Relaxed structures from a DFT study of Re on Al's site in Ga3AlP4 (P-43m)

They can include metastable forms and reference structures, such as a clean host or a free molecule. Learned potentials proposed many of the starting structures, and made any amorphous part.

A periodic cell (Al5Ga18P24Re, charge -1, net moment 1 μB), relaxed in DD-RSH-CAM with forces of up to 0.12 eV/Å left:
48
Lattice="-5.4595 -5.4595 5.4595 -5.4595 5.4595 5.4595 -5.4595 0 -10.9189" pbc="T T T"
P -6.827 1.351 -6.836
Ga -8.22 -2.768 -5.457
Al -5.465 -0.003 -5.47
Ga -8.192 2.737 -5.49
P -9.637 -4.184 -4.19
P -6.84 -1.363 -4.118
P -9.572 1.375 -4.115
P -4.092 1.35 -4.101
Ga -10.911 -2.773 -2.776
Ga -5.481 -2.729 -2.74
Ga -8.206 0.005 -2.749
Ga -2.717 0.008 -2.707
Ga -10.946 2.744 -2.745
P -9.572 -1.369 -1.383
P -4.116 -1.37 -1.372
P -12.287 1.353 -1.374
P -6.824 1.355 -1.373
P -9.561 4.098 -1.373
Ga -8.2 -2.724 -0.01
Al -10.929 -0.008 -0.014
Al -5.468 -0.008 -0.002
Ga -8.199 2.727 -0.011
P -12.281 -1.37 1.357
P -6.825 -1.372 1.365
P -1.409 -1.319 1.374
P -9.571 1.356 1.356
P -4.112 1.356 1.358
P -6.84 4.097 1.355
Ga -10.916 -2.73 2.721
Ga -13.68 0.006 2.69
Ga -8.191 0.003 2.73
Ga -5.453 2.747 2.729
Ga -5.484 -2.772 2.757
Ga -2.774 -0.013 2.752
P -9.558 -1.363 4.099
P -4.128 -1.382 4.116
P -12.307 1.352 4.083
P -6.827 1.376 4.099
P -6.758 -4.183 4.172
Ga -8.175 -2.767 5.436
Al -10.935 -0.005 5.451
Al -5.471 -0.008 5.452
Ga -8.207 2.735 5.474
Re -5.471 5.34 5.454
P -6.811 -1.383 6.789
P -9.575 1.349 6.819
Ga -8.167 -0.012 8.149
P -9.534 -1.314 9.532

A periodic cell (Al5Ga18P24Re, charge -2), relaxed in DD-RSH-CAM with forces of up to 0.13 eV/Å left:
48
Lattice="-5.4595 -5.4595 5.4595 -5.4595 5.4595 5.4595 -5.4595 0 -10.9189" pbc="T T T"
P -9.597 -1.388 -6.778
P -6.808 1.361 -6.836
Al -5.452 0.014 -5.46
Ga -8.178 2.751 -5.501
Re -10.902 5.25 -5.473
Ga -8.238 -2.781 -5.42
P -9.662 -4.229 -4.219
P -6.839 -1.336 -4.113
P -9.569 1.404 -4.107
Ga -10.878 -2.787 -2.798
Ga -5.479 -2.697 -2.731
Ga -8.206 0.03 -2.742
Ga -2.701 0.036 -2.683
Ga -10.966 2.776 -2.744
P -6.847 -4.083 -1.372
P -9.573 -1.35 -1.376
P -4.107 -1.358 -1.356
P -14.929 -1.288 -1.428
P -12.283 1.374 -1.36
P -6.816 1.378 -1.369
P -9.554 4.11 -1.368
Ga -8.191 -2.686 0
Al -10.92 0.013 -0.006
Al -5.46 0.01 0.006
Ga -8.19 2.751 0
P -9.539 -4.085 1.369
P -12.273 -1.356 1.356
P -6.807 -1.353 1.378
P -1.429 -1.263 1.403
P -9.563 1.379 1.37
P -4.094 1.369 1.356
P -6.829 4.113 1.371
Ga -10.904 -2.697 2.73
Ga -13.683 0.031 2.683
Ga -8.176 0.028 2.741
Ga -5.421 2.765 2.733
Ga -5.504 -2.792 2.799
Ga -2.791 -0.005 2.784
P -9.548 -1.333 4.112
P -6.818 1.406 4.109
P -6.719 -4.232 4.223
Ga -8.142 -2.775 5.415
Al -10.935 0.016 5.458
Al -5.463 0.001 5.458
Ga -8.197 2.76 5.508
P -6.786 -1.385 6.779
P -9.576 1.365 6.833
Ga -8.129 0.01 8.13

A periodic cell (Al5Ga18P24Re, charge +4), relaxed in DD-RSH-CAM with forces of up to 0.15 eV/Å left:
48
Lattice="-5.4595 -5.4595 5.4595 -5.4595 5.4595 5.4595 -5.4595 0 -10.9189" pbc="T T T"
P -6.723 -1.27 -9.635
Ga -8.238 0.092 -8.135
P -9.546 -1.368 -6.829
P -6.813 1.37 -6.805
Re -10.922 -5.419 -5.453
Ga -8.129 -2.681 -5.513
Al -5.471 -0.001 -5.418
Ga -8.141 2.689 -5.369
P -9.614 -4.128 -4.149
P -6.818 -1.38 -4.07
P -9.56 1.344 -4.105
P -4.108 1.378 -4.081
Ga -2.798 -0.062 -2.782
Ga -10.975 -2.681 -2.683
Ga -8.172 -0.011 -2.717
Ga -10.808 2.679 -2.668
Ga -5.484 2.713 -2.725
P -6.815 -4.081 -1.38
P -9.522 -1.383 -1.372
P -12.275 1.365 -1.365
P -6.831 1.357 -1.355
P -4.118 -1.338 -1.339
P -9.566 4.135 -1.342
Ga -8.192 -2.765 -0.001
Al -10.877 -0.006 -0.025
Al -5.507 -0.012 0.02
Ga -8.185 2.713 -0.002
P -12.26 -1.334 1.338
P -9.546 1.358 1.349
P -6.815 4.139 1.34
P -6.862 -1.386 1.375
P -4.116 1.363 1.359
Ga -5.404 -2.681 2.681
Ga -8.212 -0.01 2.718
Ga -10.899 2.708 2.716
Ga -5.565 2.684 2.662
Ga -13.587 -0.061 2.774
P -9.566 -1.38 4.072
P -6.814 1.345 4.099
P -6.771 -4.137 4.162
P -4.207 4.198 4.181
Al -10.908 0.003 5.417
Ga -8.237 2.681 5.363
Ga -8.255 -2.679 5.513
Al -5.454 0.001 5.453
P -6.826 -1.36 6.819
P -9.566 1.368 6.813
Ga -8.133 0.087 8.124

A periodic cell (Al5Ga18P24Re, charge -4, net moment 2 μB), relaxed in DD-RSH-CAM:
48
Lattice="-5.4595 -5.4595 5.4595 -5.4595 5.4595 5.4595 -5.4595 0 -10.9189" pbc="T T T"
P -6.799 1.334 -6.863
Al -5.442 0.021 -5.479
Ga -8.193 2.731 -5.532
Ga -8.239 -2.766 -5.401
P -9.629 -4.196 -4.182
P -6.81 -1.312 -4.107
P -9.572 1.391 -4.111
Ga -10.857 -2.777 -2.788
Ga -5.471 -2.68 -2.715
Ga -13.641 -0.051 -2.722
Ga -8.202 0.035 -2.744
Ga -2.693 0.051 -2.693
Ga -10.988 2.745 -2.741
P -4.077 -1.361 -1.353
P -15.008 -1.323 -1.359
P -9.574 -1.316 -1.357
P -6.809 1.388 -1.375
P -9.558 4.103 -1.382
P -6.833 -4.067 -1.342
P -12.308 1.346 -1.333
Ga -8.187 -2.651 0
Al -10.939 0.01 0.017
Al -5.444 0.01 -0.019
Ga -8.193 2.756 -0.003
P -9.546 -4.067 1.34
P -4.076 1.346 1.334
P -12.301 -1.362 1.352
P -6.802 -1.313 1.357
P -1.369 -1.326 1.354
P -9.572 1.388 1.373
P -6.827 4.098 1.378
Ga -10.911 -2.684 2.711
Ga -2.737 -0.052 2.717
Ga -13.683 0.05 2.688
Ga -8.18 0.034 2.74
Ga -5.396 2.745 2.742
Ga -5.519 -2.778 2.786
P -4.121 -1.393 4.118
P -9.573 -1.314 4.105
P -6.814 1.39 4.112
P -6.747 -4.195 4.178
Ga -8.141 -2.765 5.396
Al -10.943 0.019 5.481
Al -5.461 -0.026 5.458
Ga -8.189 2.731 5.531
Re -5.46 5.351 5.46
P -6.796 -1.394 6.796
P -9.582 1.333 6.863

A periodic cell (Al5Ga18P24Re, charge -3, net moment 1 μB), relaxed in DD-RSH-CAM with forces of up to 0.15 eV/Å left:
48
Lattice="-5.4595 -5.4595 5.4595 -5.4595 5.4595 5.4595 -5.4595 0 -10.9189" pbc="T T T"
P -9.595 -1.416 -6.781
P -6.834 1.353 -6.845
Al -5.465 0.024 -5.477
Ga -8.195 2.775 -5.513
Ga -8.231 -2.8 -5.412
P -9.619 -4.241 -4.175
P -6.835 -1.326 -4.114
P -9.571 1.405 -4.117
Ga -10.87 -2.807 -2.787
Ga -13.598 -0.043 -2.764
Ga -5.481 -2.689 -2.724
Ga -8.207 0.039 -2.749
Ga -2.718 0.041 -2.718
Ga -10.965 2.774 -2.74
P -14.986 -1.262 -1.38
P -9.573 -1.336 -1.378
P -4.103 -1.348 -1.363
P -12.287 1.353 -1.363
P -6.813 1.384 -1.374
P -9.554 4.114 -1.367
P -6.821 -4.071 -1.336
Ga -8.189 -2.667 -0.001
Al -10.926 0.012 0
Al -5.456 0.017 0
Ga -8.193 2.75 -0.002
P -9.559 -4.071 1.335
P -12.277 -1.352 1.363
P -6.807 -1.333 1.373
P -1.405 -1.286 1.394
P -9.57 1.383 1.373
P -4.095 1.361 1.364
P -6.828 4.111 1.364
Ga -10.901 -2.693 2.722
Ga -13.658 0.041 2.712
Ga -8.173 0.039 2.744
Ga -5.413 2.781 2.747
Ga -5.503 -2.803 2.774
Ga -2.783 -0.04 2.763
P -9.543 -1.33 4.11
P -6.812 1.405 4.116
P -6.749 -4.236 4.158
Ga -8.142 -2.8 5.404
Al -10.917 0.019 5.475
Al -5.46 -0.019 5.458
Ga -8.191 2.77 5.508
Re -5.474 5.326 5.469
P -6.782 -1.416 6.776
P -9.546 1.347 6.842

A periodic cell (Al5Ga18P24Re, charge +3, net moment 1 μB), relaxed in DD-RSH-CAM:
48
Lattice="-5.4595 -5.4595 5.4595 -5.4595 5.4595 5.4595 -5.4595 0 -10.9189" pbc="T T T"
P -6.812 1.366 -6.817
Re -10.922 -5.433 -5.454
Ga -8.134 -2.7 -5.522
Al -5.465 -0.002 -5.433
Ga -8.146 2.708 -5.396
P -12.19 4.138 -4.154
P -9.621 -4.117 -4.142
P -6.826 -1.379 -4.089
P -9.549 1.348 -4.113
Ga -2.778 -0.059 -2.775
Ga -13.6 0.066 -2.775
Ga -10.959 -2.69 -2.695
Ga -8.17 -0.005 -2.724
Ga -10.834 2.707 -2.711
Ga -5.469 2.718 -2.729
P -9.529 -1.376 -1.375
P -4.121 -1.347 -1.356
P -12.258 1.362 -1.378
P -6.823 1.365 -1.362
P -9.563 4.125 -1.353
Ga -8.186 -2.751 -0.006
Al -10.879 -0.001 -0.021
Al -5.493 -0.002 0.004
Ga -8.188 2.726 -0.009
P -12.25 -1.345 1.338
P -9.546 1.363 1.349
P -6.814 4.124 1.339
P -9.556 -4.086 1.371
P -6.841 -1.374 1.364
P -4.121 1.366 1.362
Ga -5.414 -2.692 2.682
Ga -8.206 -0.009 2.713
Ga -10.906 2.716 2.712
Ga -5.539 2.712 2.694
Ga -13.598 -0.061 2.757
Ga -2.767 0.072 2.757
P -6.749 -4.122 4.137
P -9.554 -1.377 4.081
P -4.086 -1.37 4.085
P -6.823 1.35 4.095
P -12.279 1.372 4.072
P -4.201 4.15 4.154
Al -10.911 0.003 5.423
Al -5.453 0.008 5.447
Ga -8.226 2.704 5.381
Ga -8.239 -2.7 5.506
P -6.822 -1.362 6.816
P -9.56 1.364 6.813

A periodic cell (Al5Ga18P24Re, charge -2, net moment 2 μB), relaxed in DD-RSH-CAM:
48
Lattice="-5.4595 -5.4595 5.4595 -5.4595 5.4595 5.4595 -5.4595 0 -10.9189" pbc="T T T"
P -6.811 -1.287 -9.563
P -6.845 1.36 -6.835
Al -5.477 0.013 -5.484
Ga -8.206 2.775 -5.499
Ga -8.215 -2.784 -5.432
P -9.575 -4.2 -4.12
P -6.831 -1.347 -4.11
P -9.572 1.393 -4.114
Ga -10.889 -2.785 -2.762
Ga -8.206 0.025 -2.751
Ga -5.471 -2.71 -2.723
Ga -13.626 -0.044 -2.742
Ga -2.739 0.024 -2.748
Ga -10.957 2.766 -2.742
P -9.565 -1.348 -1.373
P -4.1 -1.35 -1.368
P -12.281 1.35 -1.368
P -6.817 1.368 -1.37
P -9.554 4.106 -1.36
P -6.806 -4.083 -1.33
P -15.031 -1.27 -1.34
Ga -8.189 -2.697 -0.001
Al -10.927 0.006 -0.001
Al -5.452 0.013 0.001
Re -0.015 -0.008 -0.002
Ga -8.191 2.737 -0.001
P -9.576 -4.084 1.327
P -12.276 -1.354 1.369
P -6.814 -1.342 1.367
P -9.565 1.368 1.37
P -4.096 1.359 1.37
P -6.826 4.104 1.358
Ga -5.485 -2.778 2.749
Ga -10.909 -2.713 2.722
Ga -13.639 0.023 2.74
Ga -8.174 0.027 2.748
Ga -2.753 -0.043 2.741
Ga -5.421 2.775 2.749
P -6.807 -4.182 4.102
P -4.121 -1.4 4.122
P -9.551 -1.344 4.105
P -6.808 1.394 4.114
Ga -8.166 -2.777 5.425
Al -10.906 0.014 5.481
Al -5.461 -0.015 5.459
Ga -8.175 2.773 5.498
P -6.798 -1.4 6.795
P -9.535 1.357 6.833

A periodic cell (Al5Ga18P24Re, charge -1, atomic moments summing to 0.6 μB), relaxed in r2SCAN:
48
Lattice="-5.4595 -5.4595 5.4595 -5.4595 5.4595 5.4595 -5.4595 0 -10.9189" pbc="T T T"
P -9.583 -1.366 -6.792
P -6.835 1.376 -6.824
Al -5.466 0.015 -5.453
Ga -8.2 2.754 -5.471
Ga -8.215 -2.741 -5.441
Re -10.939 5.372 -5.435
P -9.624 -4.156 -4.167
P -6.838 -1.345 -4.094
P -9.571 1.392 -4.09
Ga -10.911 -2.748 -2.751
Ga -5.472 -2.707 -2.726
Ga -13.626 -0.002 -2.745
Ga -8.202 0.021 -2.729
Ga -2.716 0.021 -2.703
Ga -10.948 2.759 -2.725
P -6.844 -4.083 -1.37
P -9.563 -1.354 -1.363
P -4.105 -1.356 -1.359
P -15.008 -1.29 -1.363
P -12.291 1.376 -1.358
P -6.825 1.377 -1.361
P -9.561 4.112 -1.361
Ga -8.194 -2.71 0.003
Al -10.926 0.013 0.003
Al -5.465 0.008 0.012
Ga -8.195 2.747 0.002
P -9.547 -4.087 1.371
P -12.282 -1.354 1.37
P -6.824 -1.361 1.378
P -1.423 -1.319 1.394
P -9.561 1.38 1.372
P -4.107 1.381 1.375
P -6.838 4.113 1.369
Ga -10.915 -2.714 2.733
Ga -13.675 0.019 2.709
Ga -8.189 0.017 2.736
Ga -5.456 2.763 2.744
Ga -5.477 -2.756 2.769
Ga -2.775 0.01 2.765
P -9.553 -1.347 4.103
P -6.835 1.39 4.108
P -6.761 -4.165 4.175
Ga -8.175 -2.748 5.447
Al -10.93 0.013 5.462
Al -5.475 0.008 5.469
Ga -8.211 2.741 5.482
P -6.816 -1.373 6.809
P -9.565 1.363 6.841
